First-principles data

DFT (LDA) run on O4SiW (Pnna) finished: calculated energy gap = 0.00 eV